SOGGA11 gives a neutral germanium vacancy (site 1 of 3) in tetragonal Ni3CuY2Ge4 (P-4m2, #115) (cell size N_atoms = 30) an electronic DOS in a window of about ±0.4 eV centered on the Fermi energy of 0.527 states/eV per atom.

r2SCAN+rVV10 gives Co substituting for Fe in Fe3Ga (Pm-3n) (1 in 24) an electronic DOS in a window of about ±0.4 eV centered on the Fermi energy of 0.545 states/eV per atom, a spin polarization P close to the Fermi level of -30.03 %, a net spin magnetization integrated over the cell of 59.82 μB and a largest single-site spin moment (m_max) of 2.762 μB.

HSE06 predicts that monoclinic Fe2Y3Ge7 (P2/m, #10) has an electronic DOS in a window of about ±0.4 eV centered on the Fermi energy of 0.424 states/eV per atom.

rev-vdW-DF2 gives substitutional selenium on the sulfur site (site 1 of 4) in hexagonal Mo2TaZrS8 (P-6m2, #187) (on 1 of 32 sublattice sites) a substitutional energy of 0.63 eV.

r²SCAN gives monoclinic SnTi2Pb3O9 (Cm, #8) an average volume per atom of 13.0 Å³ per atom.

vdW-DF-cx gives substitutional nitrogen on the sulfur site (site 1 of 3) in monoclinic MoTa4S3Se7 (Cm, #8) (on 1 of 9 sublattice sites) (remark: doubtful: it includes the strain energy of another functional's geometry) a substitutional energy of 1.44 eV.

r²SCAN predicts that Ca2WO5 (C2) has an average volume per atom of 15.0 Å³ per atom.

HSE06 predicts that orthorhombic Sc2HfLa6 (Immm, #71) (remark: doubtful: it includes the strain energy of another functional's geometry) has an enthalpy of formation of 0.13 eV atom⁻¹.

MACE-MPA-0 (machine-learned potential) predicts that a neutral sulfur vacancy (site 7 of 8) in monoclinic ZnHg3Cd4S8 (Pm, #6) (32 atoms per supercell, pure elements as reference) has a formation enthalpy of 2.55 eV.

HSEsol gives tetragonal AlNiSc2(110) surface (P4/mmm, #123) (slab thickness = 9.1 Å) (remark: doubtful: it includes the strain energy of another functional's geometry) a surface formation energy of 1.54 J/m^2.

GGA-PBEsol predicts that substitutional tellurium on the indium site in rock-salt InN (on 1 of 16 sublattice sites) has a substitutional energy of 2.50 eV.

HSE06 gives orthorhombic WNb(010) surface (Cmmm, #65) (slab thickness = 11.3 Å) (remark: doubtful: it includes the strain energy of another functional's geometry) a surface formation energy of 2.95 J/m^2.

r²SCAN predicts that Br substituting for Se (site 6 of 8) in a sheet of HfPt4S2Se8 (1 in 16) has a lattice constant a of 3.689 Å, a unit cell dimension b of 15.70 Å, a thickness between the outermost atoms of 3.501 Å, an average distance from the dopant site to its 3 nearest neighbors of 2.760 Å and a ΔA_atom/A_atom of -0.090 %.

r²SCAN predicts that tetragonal Zn4Sc3La (P4/mmm, #123) has a lattice constant a of 4.861 Å and a c lattice constant of 6.954 Å.

GGA-PBEsol gives cubic In2Au(311) surface (Fm-3m, #225) (slab thickness = 11.8 Å) an electronic DOS in a window of about ±0.2 eV centered on the Fermi energy of 0.454 states/eV per atom.

optPBE-vdW gives the (11-20) surface of RbZnP (P63/mmc) (10.1 Å film) an ionization potential (IP) of 3.69 eV.

MACE-MPA-0 (machine-learned potential) gives tetragonal SnPtMg2 (P4/mmm, #123) (remark: without LO-TO splitting) a maximum zone-center phonon frequency (no LO-TO splitting) of 243 cm⁻¹.

r²SCAN gives a neutral silicon vacancy (site 3 of 3) in tetragonal Ir3TiLa2Si4 (P-4m2, #115) (cell size N_atoms = 30) an average outward relaxation of the first-neighbor shell around the defect of -0.105 Å and a largest host-atom relaxation distance of 0.505 Å.

GGA-PBEsol predicts that rhombohedral ZnAg2La(10-10) surface (R-3m, #166) (slab thickness = 7.9 Å) has an E_vac − EF of 3.41 eV.

r²SCAN gives rhombohedral Mo2WV2 (R-3m, #166) an enthalpy of formation of -0.12 eV atom⁻¹.

HSEsol predicts that rhombohedral HgCdSeTe(11-20) surface (R3m, #160) (slab thickness = 4.5 Å) has a calculated minimum vertical band gap of 2.199 eV.

HSE06 predicts that tetragonal TaHfN(100) surface (P4/nmm, #129) (slab thickness = 8.2 Å) has an E_vac − EF of 3.31 eV.

vdW-DF-C09 predicts that orthorhombic CoHfSi(010) surface (Pnma, #62) (slab thickness = 5.7 Å) has an E_vac − EF of 4.18 eV.

PBEsol+DMFT predicts that substitutional gallium on the iron site in L10 FeNi (P4/mmm, #123) (on 1 of 16 sublattice sites) has a maximum long-time d-shell magnetic moment in the paramagnetic phase of 2.112 μB and a largest equal-time local magnetic moment of any d shell of 2.508 μB.

optPBE-vdW gives orthorhombic Pt6Ti3Hf (Amm2, #38) (remark: doubtful: it includes the strain energy of another functional's geometry) a ΔH_mix relative to Hf2Pt3 (I4/mmm) and Ti2Pt3 (I4/mmm) of 8.037 meV/atom.

HSE06 predicts that a neutral arsenic-on-nitrogen antisite defect (next to 1 Al and 3 Ga) in monoclinic AlGa3N2As2 (Pm, #6) (cell size N_atoms = 32) has an electronic DOS in a window of about ±0.4 eV centered on the Fermi energy of 0.055 states/eV per atom.

r²SCAN gives substitutional niobium on the bismuth site in monoclinic TaBiBa2O6 (on 1 of 4 sublattice sites) a lattice constant a of 10.41 Å, a unit cell dimension b of 5.991 Å, a c lattice constant of 6.073 Å, an average distance from the dopant site to its 6 nearest neighbors of 2.183 Å and a relative variation of the volume per atom of -2.480 %.

r²SCAN gives tetragonal Rh5Y4Ca(110) surface (P4/mmm, #123) (slab thickness = 4.8 Å) a surface formation energy of 1.23 J/m^2.

GGA-PBEsol gives a neutral sodium vacancy in tetragonal Na2FrSbS4 (I-42m, #121) (cell size N_atoms = 32) (remark: doubtful: the moment doesn't fit the electron count, so bands are partly filled on this k-mesh) a net spin magnetization integrated over the cell of 0.879 μB and a largest single-site spin moment (m_max) of 0.069 μB.

optB88-vdW gives substitutional niobium on the tantalum site in trigonal TaZrSe2Te2 (P-3m1, #164) (dopant: Nb, 14.3%) (remark: doubtful: the cells may differ in a second way, such as a distortion that only some of them made, so their differences needn't come from the stated change) an electronic DOS in a window of about ±0.4 eV centered on the Fermi energy of 0.416 states/eV per atom.

r²SCAN predicts that Co substituting for Be in BeTe (F-43m) (1 in 16) has a substitutional energy of 1.09 eV.

GGA-PBEsol gives cubic DyBa2SbS6 (Fm-3m, #225) an electronic DOS in a window of about ±0.4 eV centered on the Fermi energy of 0.651 states/eV per atom, a spin polarization P close to the Fermi level of -71.73 % and a largest single-site spin moment (m_max) of 4.719 μB.